## single layer of NbOI2-type ZrOF2, structural relaxation initialized in a polar state
r2SCAN+rVV10 results
remark: not checked against measurements; it has no polar well; another form is lower than the polar one
vertical centre-to-centre distance between the highest and lowest atoms: 2.57 Å